{"formula": "Mn2Ga3(10-10) surface", "sg": "P-3m1, #164", "xc": "r2SCAN", "specific surface energy [J/m2]": 1.22}
{"formula": "CaLuCuS3", "sg": "Cmcm, #63", "xc": "HSE06", "ΔEf [eV/atom]": -1.81}
{"formula": "Rb2Mg3H8", "sg": "C2/m, #12", "xc": "r2SCAN", "rigidity modulus [GPa]": 13, "tensile modulus [GPa]": 33}
{"formula": "Cu2CoO4", "sg": "Fd-3m, #227", "xc": "HSEsol", "calculated minimum vertical gap between the valence and conduction bands [eV]": 1.85, "mass density [g/cm³]": 6.11, "energy relative to the most stable decomposition products [meV atom⁻¹]": 154}
{"formula": "MnPt2", "sg": "I41/amd, #141", "xc": "r2SCAN", "bulk modulus [GPa]": 206}
{"formula": "MnNbOF5·4H2O", "sg": "P21, #4", "xc": "r2SCAN+U+rVV10", "atomic volume [Å³/atom]": 9.9}
{"formula": "FeCo4Ni7", "sg": "P-1, #2", "xc": "r2SCAN", "ΔEf [eV/atom]": -0.03}
{"formula": "antifluorite Rb2Se", "sg": "Fm-3m", "xc": "diffusion Monte Carlo on cohesion (with LDA's fixed nodes, against r2SCAN)", "DMC correction to the cohesive energy [eV/atom]": 0.07}
{"formula": "Li2CaSiO4", "sg": "I-42m, #121", "xc": "r2SCAN+rVV10", "rigidity modulus [GPa]": 63, "tensile modulus [GPa]": 158}
{"formula": "Hg3BeTe4", "sg": "I-42m, #121", "xc": "r2SCAN+rVV10", "bulk modulus [GPa]": 47}
{"formula": "Gd3YO6", "sg": "R-3, #148", "xc": "HSE06", "calculated band-gap energy [eV]": 5.52}
{"formula": "CaLaNi", "sg": "Cmcm, #63", "xc": "r2SCAN+DMFT at 600 K with a fixed double counting", "DMFT magnetic-ion character of the band-edge states (lesser of the two edge values, 0 if there is no gap or a broad band defines it) [%]": 0.00}
{"formula": "Mn6Co6Ga3Ge", "sg": "R-3m, #166", "xc": "r2SCAN", "ΔEf [eV/atom]": -0.22}
{"formula": "ZrAgIn", "sg": "F-43m, #216", "xc": "HSE06", "calculated band-gap energy [eV]": 0.13}
{"formula": "PCl2F", "sg": "Pnma, #62", "xc": "diffusion Monte Carlo on cohesion (with LDA's fixed nodes)", "DMC cohesive energy [eV/atom]": 3.04}
{"formula": "Cs2PdAs2", "sg": "Cmcm, #63", "case": "temperature: 300", "xc": "Boltzmann equation in r2SCAN+rVV10", "isotropic average of the lattice thermal conductivity tensor at 300 K (Boltzmann transport, r2SCAN meta-GGA) [W/mK]": 0.70, "lowest directional κL at 300 K (r2SCAN, phonon BTE) [W/mK]": 0.47, "lattice thermal conductivity anisotropy ratio κ_max/κ_min at 300 K (BTE, r2SCAN)": 2.12, "average relative linewidth ⟨Γ/ω⟩ at 300 K from the r2SCAN phonon Boltzmann equation [%]": 3.10, "off-diagonal fraction κOD/κL at 300 K (BTE, r2SCAN) [%]": 11.00}